Calculated properties

| Crystal | System | Method | 2D migration barrier in the (1 0 0) plane [eV] |
|---|---|---|---|
| monoclinic zirconium oxide | interstitial S diffusion, charge state +2 | HSE06 hybrid DFT | 2.32 |